Calculated properties

[r²SCAN+U] Fe1 Ge1 Mo1 O6 (P42nm), at T = 300 K: cubic anharmonic force as a percentage of the harmonic force at classical thermal displacements = 13, 100 × τ_4ph⁻¹/τ_total⁻¹ for heat-carrying modes = 4, percentage of κ_lat carried by phonon coherences = 5
[r²SCAN+U] maricite-type NaFePO4, at T = 600 K: cubic anharmonic force as a percentage of the harmonic force at classical thermal displacements = 20, 100 × τ_4ph⁻¹/τ_total⁻¹ for heat-carrying modes = 18, percentage of κ_lat carried by phonon coherences = 33
[r2SCAN meta-GGA] MgZrN2 (R-3m), at 300 K: cubic anharmonic force as a percentage of the harmonic force at classical thermal displacements = 12, 100 × τ_4ph⁻¹/τ_total⁻¹ for heat-carrying modes = 6, percentage of κ_lat carried by phonon coherences = 2
[r2SCAN meta-GGA] Na2 O3 Si1 (Cmc21), at T = 600 K: cubic anharmonic force as a percentage of the harmonic force at classical thermal displacements = 22, 100 × τ_4ph⁻¹/τ_total⁻¹ for heat-carrying modes = 20, percentage of κ_lat carried by phonon coherences = 21
[r2SCAN meta-GGA] ordered RuSb0.5As1.5 (Pm), at T = 300 K: cubic anharmonic force as a percentage of the harmonic force at classical thermal displacements = 13, 100 × τ_4ph⁻¹/τ_total⁻¹ for heat-carrying modes = 5, percentage of κ_lat carried by phonon coherences = 0.00
[r²SCAN+U] Ba2 Fe1 O6 Y1 (Fm-3m), at T = 300 K: cubic anharmonic force as a percentage of the harmonic force at classical thermal displacements = 16, 100 × τ_4ph⁻¹/τ_total⁻¹ for heat-carrying modes = 9, percentage of κ_lat carried by phonon coherences = 4
[r2SCAN meta-GGA] Cu1 F1 Nb1 O3 (P-1), at T = 600 K: cubic anharmonic force as a percentage of the harmonic force at classical thermal displacements = 21, 100 × τ_4ph⁻¹/τ_total⁻¹ for heat-carrying modes = 16, percentage of κ_lat carried by phonon coherences = 17
[r²SCAN+U] Ga2 Mn1 O8 W1 (Cmmm), at T = 600 K: cubic anharmonic force as a percentage of the harmonic force at classical thermal displacements = 19, 100 × τ_4ph⁻¹/τ_total⁻¹ for heat-carrying modes = 26, percentage of κ_lat carried by phonon coherences = 22
[r2SCAN meta-GGA] Ca3 O6 W1 (R-3), at T = 600 K: cubic anharmonic force as a percentage of the harmonic force at classical thermal displacements = 22, 100 × τ_4ph⁻¹/τ_total⁻¹ for heat-carrying modes = 6, percentage of κ_lat carried by phonon coherences = 19
[r²SCAN+U] Br2 Ni5 O12 Se4 (P-1), at T = 300 K: cubic anharmonic force as a percentage of the harmonic force at classical thermal displacements = 15, 100 × τ_4ph⁻¹/τ_total⁻¹ for heat-carrying modes = 12, percentage of κ_lat carried by phonon coherences = 13
[r2SCAN meta-GGA] Si (C2/m), at T = 600 K: cubic anharmonic force as a percentage of the harmonic force at classical thermal displacements = 21, 100 × τ_4ph⁻¹/τ_total⁻¹ for heat-carrying modes = 12, percentage of κ_lat carried by phonon coherences = 1
[r2SCAN meta-GGA] Mg4 O9 Sb2 (P-3c1), at T = 600 K: cubic anharmonic force as a percentage of the harmonic force at classical thermal displacements = 20, 100 × τ_4ph⁻¹/τ_total⁻¹ for heat-carrying modes = 5, percentage of κ_lat carried by phonon coherences = 13